DFT results

When La2Ir3RhGe4 (space group P-4m2) is calculated with PET-OMat-S (machine-learned potential), the K0 is 140 GPa.